DFT results

With DFT-LDA, we obtain for tetragonal Ga2Ti2Fe (space group P4/mbm) a density of states N(E) averaged over approximately EF ± 0.2 eV of 0.614 states/eV per atom, a spin polarisation of the electronic states near the Fermi level of 0.20 %, a largest single-site spin moment (m_max) of 1.262 μB, a MAE per atom (> 0 for easy axis) of 0.001 meV atom⁻¹, a K_MCA (> 0 for an easy axis) of 0.009 MJ/m³ and an orbital part of the moment on the most strongly magnetic element of 0.053 μB. With r²SCAN, we obtain for monoclinic Pb2Mg5SrO (space group Cm) a density of states N(E) averaged over approximately EF ± 0.2 eV of 0.227 states/eV per atom.